DFT results

According to DFT-HSE06, Ta-site W in Li<sub>8</sub>Nb<sub>7</sub>O<sub>24</sub>Ta [R3, rhombohedral] has a photoluminescence linewidth at 300 K for recombination of a valence-band hole with the defect in charge state 0 of 0.72 eV.

According to r2SCAN with HSE06 band edges, N on O's site in BaZrO3 [R-3c] (remark: further charges may be stable) has a full width at half maximum of the emission band at 300 K for electron capture at charge 0 of 0.64 eV.

According to r2SCAN with HSE06 band edges, O-site N in Ca<sub>2</sub>O<sub>4</sub>Pd [Pbam, orthorhombic] (site 4g at 0.21 0.05 0) has a photoluminescence linewidth at 300 K for recombination of a valence-band hole with the defect in charge state -1 of 0.42 eV.

According to r2SCAN with HSE06 band edges, C on N's site in α-Si3N4 [P31c] (site 2a at 0 0 0.29) has a full width at half maximum of the emission band at 300 K for electron capture at charge 0 of 0.66 eV.